1. Y4Rh in I41/amd: r2SCAN local magnetic moment on Y 0.06 Bohr magnetons
2. Co5 Ir1 Pt6 in Immm, no. 71: r2SCAN local magnetic moment on Ir 0.73 Bohr magnetons
3. Cr2 V1 W1 in P4/mmm, no. 123: r2SCAN local magnetic moment on V -1.05 Bohr magnetons, local magnetic moment on W -0.39 Bohr magnetons, local magnetic moment on Cr 1.15 Bohr magnetons
4. Ac3NpO7 in Cmcm: r²SCAN+U local magnetic moment on Np 1.85 Bohr magnetons
5. Nb1 O6 Ra2 Yb1 in Fm3̄m, no. 225: r2SCAN local magnetic moment on Yb 0.93 Bohr magnetons
6. Fe6 Ni2 Pt1 in C2/m, no. 12: r2SCAN local magnetic moment on Ni 0.82 Bohr magnetons, local magnetic moment on Pt 0.35 Bohr magnetons
7. Ti12SnBi3 in Pmmm: r2SCAN local magnetic moment on Sn -0.06 Bohr magnetons
8. Mn1 Ti3 in Cmcm, no. 63: r2SCAN local magnetic moment on Mn -3.26 Bohr magnetons